formula & symmetry & case & functional & result \\
\hline
Ag$_3$LaSe$_3$ & R$\bar{3}$, no. 148 & p-type transport & HSE06 + spin-orbit coupling & S at carrier concentration 1e+18 cm⁻³ and T = 600 K 572 μV K⁻¹; S at carrier concentration 1e+19 cm⁻³ and T = 600 K 379 μV K⁻¹; S at carrier concentration 1e+20 cm⁻³ and T = 600 K 222 μV K⁻¹; S at carrier concentration 1e+21 cm⁻³ and T = 600 K 102 μV K⁻¹ \\
MgRbBO$_3$ & P2$_1$3, no. 198 & - & DFT-r2SCAN & maximum thickness-shear electromechanical coupling coefficient k² 0.0 %; highest e$_{31}$,f under substrate clamping 0.01 C/m2; maximum thin-film energy harvesting figure of merit 0 GPa \\
MgCdSn2As4 & I-4 & - & DFT-r2SCAN & temperature coefficient of the conduction band edge at 300 K (fixed lattice) -0.09 meV/K; zero-point renormalization of the conduction band minimum at fixed lattice parameters -11 meV; CB edge energy shift ΔE$_c$ at 300 K excluding lattice expansion -32 meV \\
TaF$_5$ & Pnma, no. 62 & - & r2SCAN+rVV10 & vibrational Helmholtz free energy at 50 K 55 meV/atom; vibrational Helmholtz free energy at 100 K 51 meV/atom; vibrational Helmholtz free energy at 200 K 35 meV/atom; vibrational Helmholtz free energy at 298 K 11 meV/atom; vibrational Helmholtz free energy at 600 K -102 meV/atom; vibrational Helmholtz free energy at 1000 K -308 meV/atom \\
AlCuTeS & I2$_1$2$_1$2$_1$, no. 24 & CB electrons & r2SCAN + spin-orbit coupling & S at carrier concentration 1e+18 cm⁻³ and T = 300 K -318 μV K⁻¹; S at carrier concentration 1e+19 cm⁻³ and T = 300 K -141 μV K⁻¹; S at carrier concentration 1e+20 cm⁻³ and T = 300 K -41 μV K⁻¹ \\
Nb$_2$ZrZnO$_8$ & P2, no. 3 & for T = 300 K & DFT-r2SCAN & 50% quantile of the κ$_L$-weighted phonon frequency distribution 70 1/cm; 90% quantile of the κ$_L$-weighted phonon frequency distribution 254 1/cm \\
RuTiTe & F$\bar{4}$3m, no. 216 & - & DFT-r2SCAN & maximum thickness-shear electromechanical coupling coefficient k² 13.4 %; highest e$_{31}$,f under substrate clamping 1.93 C/m2; maximum thin-film energy harvesting figure of merit 13.4 GPa \\
CoNiY$_2$O$_6$ & P2$_1$/c, no. 14 & for T = 600 K & r2SCAN+U & lattice thermal conductivity 3.8 W/m·K; k$_L$ (no isotope scattering) 3.8 W/m·K; κ$_{lat}$ (grain size 100 nm) 3.2 W/m·K; phonon thermal diffusivity 1.0 mm²/s; constant-volume heat capacity 3.63 MJ/(m³ K); anharmonic phonon linewidth as a percentage of phonon frequency (weighted by heat capacity) 3.6 \\